First-principles data

r2SCAN meta-GGA predicts that a neutral W-on-Cu antisite (14-fold site) in WRuCu2Al6 [Amm2] (30-atom cell, from the pure elements) has an energy of formation of 0.3 eV.
r²SCAN+D3(BJ)-ATM gives a neutral Sc vacancy defect (Vac_{Sc}) in Sc₂RhGa₈ [P4/mmm] (33-atom cell, μi = μi(pure element)) an energy of formation of 2.6 eV.
SevenNet-l3i5 (machine-learned potential) predicts that a neutral Ca-on-Pd antisite defect (Ca_{Pd}) in Ca₂Pd₆Sn [P3̄] (27-atom cell, μi = μi(pure element)) has an energy of formation of -0.2 eV.
r²SCAN+rVV10 predicts that a neutral vanadium-on-Ni antisite defect (next to 12 Ni) in VNi₇ [Fm3̄m] (32-atom host supercell, Ni-rich regime) has an energy of formation of -1.1 eV.
MACE-MPA-0 (machine-learned potential) predicts that a neutral Hf vacancy defect (Vac_{Hf}) in HfZrC [P3m1] (27-atom cell, μi = μi(pure element)) has an energy of formation of 4.2 eV.
DFT-LDA gives a neutral Ga-on-Sc antisite defect (Ga_{Sc}) in MgScCu₂Ga₂ [P3̄m1] (36-atom cell, μi = μi(pure element)) (remark: doubtful: it includes the strain energy of another functional's geometry) an energy of formation of 2.3 eV.
r2SCAN meta-GGA predicts that a neutral Nb vacancy defect (Vac_{Nb}) (site 2 of 2) in HfNb₂TiO₈ [Pmm2] (24-atom cell, μi = μi(pure element)) has an energy of formation of 5.2 eV.
DFT (PBEsol) gives a neutral C interstitial in Sc2CoAl8 [P4/mmm] (33-atom cell, from the pure elements) an energy of formation of 0.9 eV.
HSE06 hybrid DFT predicts that a neutral Ni vacancy defect (Vac_{Ni}) in MoRu₂Ni [P4/mmm] (32-atom cell, μi = μi(pure element)) (remark: doubtful: it includes the strain energy of another functional's geometry) has an energy of formation of 3.2 eV.
DFT-LDA gives a neutral Cu vacancy defect (Va_{Cu}) in Ag₂CuVTe₄ [P4̄2m] (32-atom cell, μi = μi(pure element)) (remark: doubtful: it includes the strain energy of another functional's geometry) an energy of formation of 0.7 eV.
r2SCAN meta-GGA predicts that a neutral F interstitial in Sc2Te3 [Immm] (45-atom cell, Te-rich) (remark: doubtful) has an energy of formation of -2.8 eV.
DFT (PBEsol) gives the neutral H interstitial (Hᵢ) in NaHgBiF₆ [P3] (27-atom cell, μi = μi(pure element)) an energy of formation of 0.6 eV.
r²SCAN+rVV10 gives neutral interstitial Cl (Clᵢ) in RbLiCl₂ [P4/nmm] (32-atom cell, μi = μi(pure element)) (remark: doubtful: it includes the strain energy of another functional's geometry) an energy of formation of 0.9 eV.
DFT-LDA gives the neutral C interstitial (Cᵢ) in RhPd₃ [Pm3̄m] (32-atom host supercell, Pd-rich regime) (remark: doubtful: it includes the strain energy of another functional's geometry) an energy of formation of 0.1 eV.
HSE06 hybrid DFT predicts that a neutral Pd vacancy defect (Vac_{Pd}) (6-fold site) in Pd₅Se₈ [I4̄m2] (26-atom host supercell, Pd-rich regime) (remark: doubtful: it includes the strain energy of another functional's geometry) has an energy of formation of 2.6 eV.
r²SCAN+D3(BJ)-ATM gives the neutral Li interstitial (Liᵢ) in Mg₃In₂SnO₈ [Cm] (28-atom cell, μi = μi(pure element)) an energy of formation of 0.0 eV.